Calculated properties

| Compound | Symmetry | experiment | Method | Result |
|---|---|---|---|---|
| skutterudite CoAs3 | Im-3 | band gap 0.25 eV (thermal gap, approximate) | hybrid DFT (HSE06) | calculated least direct gap 0.69 eV |
| LiLaCdAs2 | P3m1 | - | hybrid DFT (HSE06) | calculated least direct gap 1.36 eV |
| K2PtS2 | Immm | - | HSEsol | calculated least direct gap 3.07 eV; calculated band gap with spin-orbit coupling 2.37 eV; density 4.77 g/cm³; energy above competing phases -110 meV/atom |
| SrCa5Pb3 | Imm2 | - | hybrid DFT (HSE06) | calculated least direct gap 1.06 eV |
| Li2BeCl4 | P-42m | - | r2SCANh | calculated least direct gap 7.49 eV; density 1.86 g/cm³; energy above competing phases 25 meV/atom |
| Y2Zn3N4 | P3m1 | - | hybrid DFT (HSE06) | calculated least direct gap 2.19 eV |
| ZnBe2N2 | I4/mmm | - | hybrid DFT (HSE06) | calculated least direct gap 4.04 eV; density 3.67 g/cm³; energy above competing phases 58 meV/atom |
| BePO3F | P2_1 | - | hybrid DFT (HSE06) | calculated least direct gap 8.75 eV |